Calculations on O-deficient, Sm-doped monoclinic Hf0.5Zr0.5O2 (P21/c), 12.5% of cation sites holding Sm and 3.12% of O sites empty for charge neutrality (no applied stress, one SQS realization with cell contents Hf14Zr14Sm4O62) with r2SCAN+rVV10 (remark: not checked against measurements) yield a polycrystalline bulk modulus in the Hill approximation of 180 GPa and a VRH shear modulus of 87 GPa.
With r2SCAN+rVV10, we obtain for polar orthorhombic (Pca21) HfO2 with La on 3.12% of the cation sites and F on 1.56% of the anion sites (stress-free, one quasi-random Hf31LaO63F cell) (remark: not checked against measurements) a polycrystalline bulk modulus in the Hill approximation of 223 GPa and a VRH shear modulus of 116 GPa.